## Cs2Ag3I7 (space group Pm), gap: HSE06, wavelength: 589, thickness: 500
r2SCAN with spin-orbit coupling, by independent particles and with the shift to HSE06's gap results
difference in optical absorption threshold between polarizations including spin-orbit interaction: 2.09 eV
maximum theoretical photovoltaic efficiency of a 500 nm thick absorber layer including spin-orbit coupling: 28.1 %
ε∞ (IPA+SOC): 5.42

## HgAsO3 (space group P-31m, no. 162), gap: HSE06, wavelength: 589, thickness: 500
r2SCAN with spin-orbit coupling, by independent particles and with the shift to HSE06's gap results
difference in optical absorption threshold between polarizations including spin-orbit interaction: 0.75 eV
α_SOC(589 nm): 0.00 per μm
maximum theoretical photovoltaic efficiency of a 500 nm thick absorber layer including spin-orbit coupling: 4.9 %
ε∞ (IPA+SOC): 4.04

## SrHgTi2O6 (space group P42/nmc), gap: HSE06, wavelength: 589, thickness: 500
r2SCAN with spin-orbit coupling, by independent particles and with the shift to HSE06's gap results
difference in optical absorption threshold between polarizations including spin-orbit interaction: 0.44 eV
α_SOC(589 nm): 0.00 per μm
maximum theoretical photovoltaic efficiency of a 500 nm thick absorber layer including spin-orbit coupling: 3.2 %
ε∞ (IPA+SOC): 5.87
constringence including spin-orbit effects: 13.2

## Ba7Be2O6Te3 (space group R-3m, no. 166), gap: HSE06, wavelength: 589, thickness: 500
r2SCAN with spin-orbit coupling, by independent particles and with the shift to HSE06's gap results
difference in optical absorption threshold between polarizations including spin-orbit interaction: 0.00 eV
α_SOC(589 nm): 0.00 per μm
maximum theoretical photovoltaic efficiency of a 500 nm thick absorber layer including spin-orbit coupling: 1.8 %
ε∞ (IPA+SOC): 4.25
constringence including spin-orbit effects: 12.2

## LiZnSb (space group F-43m), gap: HSE06, wavelength: 2000, thickness: 500
r2SCAN with spin-orbit coupling, by independent particles and with the shift to HSE06's gap results
difference in optical absorption threshold between polarizations including spin-orbit interaction: 0.00 eV
α_SOC(2000 nm): 0.00 per μm
maximum theoretical photovoltaic efficiency of a 500 nm thick absorber layer including spin-orbit coupling: 15.4 %
ε∞ (IPA+SOC): 13.30

## Sr2AgPI2 (space group P6_3/mmc, no. 194), gap: HSE06, wavelength: 589, thickness: 500
r2SCAN with spin-orbit coupling, by independent particles and with the shift to HSE06's gap results
difference in optical absorption threshold between polarizations including spin-orbit interaction: 1.49 eV
maximum theoretical photovoltaic efficiency of a 500 nm thick absorber layer including spin-orbit coupling: 28.2 %
ε∞ (IPA+SOC): 5.81

## NaAsTe2 (space group P2_1, no. 4), gap: HSE06, wavelength: 1550, thickness: 500
r2SCAN with spin-orbit coupling, by independent particles and with the shift to HSE06's gap results
difference in optical absorption threshold between polarizations including spin-orbit interaction: 0.12 eV
α_SOC(1550 nm): 0.00 per μm
maximum theoretical photovoltaic efficiency of a 500 nm thick absorber layer including spin-orbit coupling: 27.0 %
ε∞ (IPA+SOC): 12.40